Calculated properties

Within HSE06 on r²SCAN geometries, a Ga atom (bonded to 4 O at 1.81 to 1.90 Å) in low-density amorphous structure of InGaZnO$_{4}$ at 4.75 grams per cubic centimetre (defect-free, quenched sample 4) (remark: such values missed their lab check; a learned potential made the glass) is found to have a ⁷¹Ga C_Q of 16.3 MHz.